Calculated properties

Ag2CdSnSe4 (1 0 3) surface in I-42m, terminated by Se over Sn, from the bulk band edges; r2SCAN+rVV10; electron affinity: 5.38 eV
MgNi2O4 in I41/a, (101) surface, ending in 2 O over 3 Ni, from the bulk band edges; r2SCAN meta-GGA; electron affinity: 6.70 eV
WSe2 in P-6m2, (0001) surface, ending in Se over W, Se, Se, W, Se and Se, from the bulk band edges; r2SCAN+rVV10; electron affinity: 3.88 eV; vs measured: WSe2 (P63/mmc): electron affinity 4 eV (n-type)
CaCO3 in P321, (0001) surface, ending in half a plane of Ca over CO3, from the bulk band edges; r2SCAN meta-GGA; electron affinity: 0.07 eV
KLiYF5 (0 1 0) surface in P21/c, terminated by F over K, F, F and F, from the bulk band edges; r2SCAN meta-GGA; electron affinity: 0.12 eV
BeSnAsP (0 0 1) surface in I212121, terminated by half a layer of As over BeSn, from the bulk band edges; HSE06 hybrid DFT; electron affinity: 4.06 eV
MgZnS2 (10-10) surface in P3m1, terminated by MgS over ZnS, from the bulk band edges; r2SCAN meta-GGA; electron affinity: 2.94 eV
Sr3O2(AsO4) in Cmc21, (0 1 0)-oriented surface, terminated by 2 O over O, As and 2 Sr, from the bulk band edges; r2SCAN meta-GGA; electron affinity: 4.48 eV
half-Heusler TiCoSb (1 0 0) surface in F-43m, terminated by half a layer of Co over TiSb, from the bulk band edges; r2SCAN meta-GGA; electron affinity: 3.16 eV
Cu2Mn3O8 (1 1 0) surface in C2/m, terminated by O over O and Cu, from the bulk band edges; r2SCAN+U; electron affinity: 6.02 eV
BaSrTiSe4 (0 0 1) surface in P21/m, terminated by Ba over Se, from the bulk band edges; r2SCAN+rVV10; electron affinity: 1.95 eV
Ca6NbO8 in Fm-3m, (111) surface, ending in half a plane of Ca over O, from the bulk band edges; r2SCAN meta-GGA; electron affinity: 2.76 eV
α-TeO2 (1 0 0) surface, terminated by Te over O, from the bulk band edges; r2SCAN meta-GGA; electron affinity: 2.56 eV
orthorhombic MgGeN2 in Pna21, (100) surface, ending in N over MgGeN, from the bulk band edges; HSE06 hybrid DFT; electron affinity: 2.15 eV
MnCrF4 (0 0 1) surface in P21/c, terminated by F over F and MnCr, from the bulk band edges; HSE06 hybrid DFT; electron affinity: 2.22 eV
hexagonal YGaO3 (11-20) surface in P63cm, terminated by O over Ga3O5, from the bulk band edges; r2SCAN meta-GGA; electron affinity: 2.74 eV
CoBr2 in P-3m1, (10-10) surface, ending in Br over Co, from the bulk band edges; HSE06 hybrid DFT; electron affinity: 4.26 eV
C26H20N4O18Tb2 in P-1, (10-1) surface, ending in H (out of CH) over 2 H (out of CH2O), O, half a plane of C2H2O2, CO (out of CH2O), C (out of CH) and C2H, from the bulk band edges; HSE06 hybrid DFT (remark: 4f levels left out); electron affinity: 3.04 eV
CdZnGe2P4 (1 0 0) surface in I-4, terminated by 2 P over CdZnGe2, from the bulk band edges; r2SCAN meta-GGA; electron affinity: 3.96 eV
Zn2TeSe in Cm, (11-3) surface, ending in Zn2TeSe over Zn2TeSe, from the bulk band edges; HSE06 hybrid DFT; electron affinity: 3.66 eV
half-Heusler NbRuSb in F-43m, (100) surface, ending in half a plane of Ru over NbSb, from the bulk band edges; HSE06 hybrid DFT; electron affinity: 3.39 eV
MgZnO2 in I-42d, (110) surface, ending in MgZnO2 over MgZnO2, from the bulk band edges; r2SCAN meta-GGA; electron affinity: 3.43 eV
Na2NbO2(AsO4) in C2/c, (0 0 1)-oriented surface, terminated by half a layer of O over O, NaOAs, Nb, 2 O, O, 2 Na, O, 2 O, Nb, NaOAs, O, 2 O and O, from the bulk band edges; r2SCAN meta-GGA; electron affinity: 4.01 eV
AgInTeSe (1 1 0) surface in Cc, terminated by Ag over Te, from the bulk band edges; HSE06 hybrid DFT; electron affinity: 4.51 eV